Simulation summary

| Crystal | Space group | Functional | Elastic constant C44 [GPa] | Poisson's ratio (Hill average) | Vickers hardness (empirical estimate) [GPa] | Longitudinal speed of sound in a polycrystal [km/s] | Transverse speed of sound in a polycrystal [km/s] | Elastic Debye temperature [K] |
|---|---|---|---|---|---|---|---|---|
| InGa2AlSb4 | R3m | DFT-LDA | 26.30 | 0.269 | 4.342 | 4.099 | 2.303 | 247.2 |